{"compound": "Al", "space_group": "I4/mmm", "system": "(110) slab, 22.0 Å thick layer", "method": "PBEsol", "slab thickness between the outermost nuclei [angstrom]": 20.05}
{"compound": "CsGaBiH", "space_group": "P3m1", "system": "(11-20) slab, 11.3 Å thick layer", "method": "PBEsol", "slab thickness between the outermost nuclei [angstrom]": 11.24, "smallest interatomic separation [angstrom]": 1.614}
{"compound": "CsInBiH", "space_group": "P3m1", "system": "(11-20) slab, 9.5 Å thick layer", "method": "HSE06", "slab thickness between the outermost nuclei [angstrom]": 8.977, "smallest interatomic separation [angstrom]": 1.794}
{"compound": "Ba2Pd6AlSb", "space_group": "R-3m", "system": "(11-20) slab, 6.8 Å thick layer", "method": "r²SCAN", "remark": "doubtful: the cells may differ in a second way, such as a distortion that only some of them made, so their differences needn't come from the stated change", "slab thickness between the outermost nuclei [angstrom]": 5.458}